At the r²SCAN level, an O atom (bonded to 1 In and 3 Zn; 3.33 Å from the defect) at an O vacancy holding one H (charge +1; as H on metal; the missing O was bonded to 3 In and 1 Zn; nearest metals Zn at 2.1 Å, In at 2.1 Å, In at 2.6 Å, In at 3.1 Å and In at 3.2 Å) in amorphous oxide of In and Zn in the atomic ratio 1:2 (remark: not checked against measurements; a learned potential made the glass; without the cell's charged background, about 0.2 eV higher per unit of positive charge; with the core hole its sign may differ) shows an initial-state O 1s binding-energy shift (relative to its element's mean in the defect-free film) of 0.16 eV and an initial-state O 1s binding-energy shift (relative to the same atom without the defect) of 0.01 eV.
According to harmonic transition-state theory on r²SCAN+rVV10//rev-vdW-DF2, cyclo[CH(CH2CH3)CH2CH2CH2CH2]* → cyclo[C(CH2CH3)CH2CH2CH2CH2]* + H* on the Al-terminated (100) surface of RuAl (remark: the same calculation in rev-vdW-DF2 missed its lab check on barriers) has a log10 of the forward rate constant in s⁻¹ (200 °C) of -4.0, a log10 of the forward rate constant in s⁻¹ (300 °C) of -1.2, a log10 of the forward rate constant in s⁻¹ (400 °C) of 0.8, a log10 of the backward rate constant in s⁻¹ (300 °C, per site at unit coverages) of 2.9 and a log10 of the reaction probability per collision from the gas (300 °C) of -13.1.
According to LDA on r²SCAN+rVV10 geometries, a freestanding HfO2 membrane with (001) faces and 6 cation layers, derived from the tetragonal P42/nmc polymorph (Miller indices refer to a 3.6 × 3.6 × 5.2 Å cell, 1 O per 25 Å² cell on each surface replaced by 2 Cl each) (remark: not checked against measurements; the film left that phase as it relaxed, and what it became depends on the search) has an excess energy per surface area (mean of both faces, relative to the crystal and free HCl and H2O at 0 K) of 0.677 J/m², an energy relative to the bulk monoclinic (P21/c) phase and free HCl and H2O at 0 K of 293.7 meV per cation, an energy change from the bare film (per O replaced by 2 Cl, taking up HCl and giving off H2O, negative if favorable) of -1.699 eV and a magnitude of the difference between its faces' vacuum levels of 0.98 eV.
At the LC-ωPBE-D3(BJ)/SMD//B3LYP-D4 level, the aqueous cleavage of the Si-O bond of Si(CH3)(OH)2-OSiH3 (a cluster model of a low-k organosilicate) by HCl (3 further explicit waters, etchant at 1 mol/L, its parts already together, associative path) (remark: this method missed its lab check) shows a Gibbs energy barrier at 25 °C (largest rise from the reactants or any minimum reached first) of 84.2 kJ/mol and a log10 of the Eyring rate per bond in s⁻¹ (25 °C, 1 mol/L of preassociated etchant) of -2.0.
According to HSE06 (partly with r²SCAN force constants) + T-matrix and Boltzmann transport, a Be substitutional in Si (charge -2, defect conc. 1E20 cm-3, w/o free-carrier scattering) (remark: the same calculation in r2SCAN missed its lab check on dopants that give free carriers) has a mean phonon-defect scattering rate from the force-constant change alone (1 THz) of 0.018 ns⁻¹, a mean phonon-defect scattering rate from the force-constant change alone (1.5 THz) of 0.095 ns⁻¹, a mean phonon-defect scattering rate from the force-constant change alone (2 THz) of 0.32 ns⁻¹, a mean phonon-defect scattering rate from the force-constant change alone (3 THz) of 2.8 ns⁻¹, a mean phonon-defect scattering rate from the force-constant change alone (4 THz) of 22 ns⁻¹ and a mean phonon-defect scattering rate from the force-constant change alone (6 THz) of 27 ns⁻¹.
According to rev-vdW-DF2, the reaction CH2* + O* → CH* + OH* on the Rh(211) surface (remark: this method missed its lab check) has an activation barrier from the separately adsorbed reactants of 0.91 eV.
At the ωB97M-V//ωB97X-D3(BJ) level, the gas-phase dissociative ionization e⁻ + Nb(OMe) → Nb⁺ + OCH3 + 2 e⁻ (remark: not checked against measurements; unsure, as CCSD(T) disagrees; an atom's spin-orbit lowering may be too small) shows a thermochemical threshold energy at 0 K of 10.72 eV.
According to r²SCAN+rVV10, a vacancy of Mo in free-standing monolayer MoS2 (2H) under 4% biaxial tension (remark: such values missed their lab check) has a transition level above valence band (0/-1) of 0.55 eV, a transition level below conduction band (0/-1) of 0.33 eV, a transition level relative to the vacuum level (0/-1) of -5.35 eV, a transition level above valence band (-1/-2) of 1.46 eV, a transition level below conduction band (-1/-2) of -0.58 eV and a transition level relative to the vacuum level (-1/-2) of -4.45 eV.
At the BEEF-vdW on rescaled rev-vdW-DF2 geometries level, subsurface interstitial F under the Cu(111) surface (2.0 F atoms/nm², most stable site 2.15 to 4.3 Å deep) (remark: the same calculation in rev-vdW-DF2 missed its lab check on pure metals) shows an absorption energy (F taken from gaseous HF minus ½ H2, negative if exothermic) of 2.56 eV and an energy relative to F on the surface of 2.85 eV.
According to ωB97M-V/SMD//B3LYP-D4 with no outer waters, [TaOF4(OH)]²⁻ in aqueous solution (octahedral, S = 0) has a lowest Wiberg bond order from Ta to F of 0.42, a highest Wiberg bond order from Ta to F of 0.59, a Wiberg bond order from Ta to oxo of 1.55 and a Wiberg bond order from Ta to hydroxide of 0.76.
At the HSE06 level, Mn on Ga's site in InGaZnO4 [P2/m] (Ga and Zn ordered in rows, charge +2, spin 1, about Cs symmetry, nucleus: In with 6 O at 2.15 to 2.34 Å, 3.61 Å from the atom with the most spin) shows a quadrupole coupling eQVzz/h of ¹¹⁵In of 235 MHz, a field-gradient asymmetry η of 0.49, a net spin on the atom (in its Voronoi cell) of 0.003 electrons, a net p spin on the atom (in its PAW sphere) of 0.002 electrons and a net d spin on the atom (in its PAW sphere) of 0.001 electrons.
At the r²SCAN+rVV10 level, the etch step *AlF + *NH + HF(g) + HF(g) → *AlF-F + *NH-H + HF(g) (HF splitting its H-F bond over AlF and NH, with a second HF as the proton's relay) on AlN(10-10) with each surface Al terminated by one F and each surface N by one H (A_cell = 0.93 nm²) shows a length of the new Al-F bond in the product of 1.75 Å and a length of the new N-H bond in the product of 1.04 Å.